Simulation summary

r2SCAN+rVV10 gives SnZnSiO<sub>5</sub> (space group C2/c) a total magnetic moment per atom of 0.00 Bohr magnetons per atom.
r2SCAN gives Au<sub>4</sub>Cu<sub>2</sub>La (space group I4/mmm) a theoretical density of 13.50 g/cm^3, an energy above the convex hull of competing phases of 73 meV atom⁻¹, a cohesive energy (E<sub>coh</sub>) of 4.04 eV atom⁻¹ and a density of states at the Fermi level of 0.57 per eV per atom.
r2SCAN+rVV10 gives NaMgAlIrO6 (space group P312) (remark: the magnetic order is undecided) a maximum local magnetic moment of 1.15 μ_B and a net magnetization of 0.00 T.
QSGW gives Bi<sub>2</sub>InNaCs<sub>2</sub> (space group Ibam) a calculated energy gap of 1.12 eV.
r2SCAN+rVV10 gives AlV<sub>2</sub>As<sub>3</sub> (space group P6<sub>3</sub>/mcm) an atomic volume of 17.1 Å3/atom.
PBEsol predicts that Nb<sub>6</sub>FeO<sub>4</sub> (space group P4/mmm) has a bulk modulus B of 218 GPa.
r2SCAN+U predicts that ferric vanadate (space group P-42<sub>1</sub>m) has a degree of spin polarisation of a current flowing in the best direction of 0.00 %, a max. AM spin splitting of 0.00 eV, an average altermagnetic spin splitting of 0.000 eV and an E(lowest non-altermagnetic order) − E(lowest altermagnetic order) of -5.1 meV per magnetic atom.
HSE06 gives Os<sub>3</sub>TiSc<sub>2</sub>Bi<sub>3</sub>K<sub>2</sub>O<sub>18</sub> (space group P3) an enthalpy of formation of -1.76 eV atom⁻¹.
r2SCAN gives NbOF (space group P2<sub>1</sub>/c) an atomic volume of 12.9 Å3/atom.
r2SCAN predicts that PtRh<sub>5</sub> (space group Cmmm) has a theoretical density of 14.05 g/cm^3, an energy above the convex hull of competing phases of 0 meV atom⁻¹, a cohesive energy (E<sub>coh</sub>) of 5.50 eV atom⁻¹ and a density of states at the Fermi level of 1.35 per eV per atom.
the learned potential PET-MAD, at its own relaxed structure and not DFT's predicts that Ba2CuBO5 (space group P2/m) has a MLIP-relaxed volume of 16.03 Å3/atom, a MLIP formation energy (MLIP-relaxed structures) of -2.399 eV atom⁻¹ and a ML-potential decomposition energy (negative if stable, all structures relaxed with the same potential) of 36 meV atom⁻¹.
r2SCAN+rVV10 gives GeSiS (space group P2) an atomic volume of 21.5 Å3/atom.